Simulation summary

- trigonal HfO2 in P-3m1, 2D form, 2-layer-thick film: DFT-LDA electron affinity 3.5 eV [lab value: HfO2 (phase not stated): electron affinity = 2.5 eV]
- HfTiO4 in P21/m, (010) surface, 7.7 Å film: hybrid DFT (HSE06) electron affinity 3.0 eV